DFT results

When the etch step (*O)3Si(OCH3) + HF(g) + NH3(g) → (*O)3SiF + CH3OH(g) + NH3(g) (HF replacing OCH3, with NH3 as the proton's relay) on α-cristobalite SiO2(101) with 4.9 OCH3 per nm² (1.63 nm² cell) is calculated with HSE06-D3(BJ)//r2SCAN+rVV10, the computed gap of the thin slab with its surface states (before the step) is 6.95 eV, the highest occupied level of the slab (before the step, relative to vacuum) is -7.59 eV, the lowest unoccupied level of the slab (before the step, relative to vacuum) is -0.64 eV, the computed gap of the thin slab with its surface states (after the step, with any gaseous product gone) is 7.09 eV, the highest occupied level of the slab (after the step, with any gaseous product gone, relative to vacuum) is -7.70 eV and the lowest unoccupied level of the slab (after the step, with any gaseous product gone, relative to vacuum) is -0.61 eV.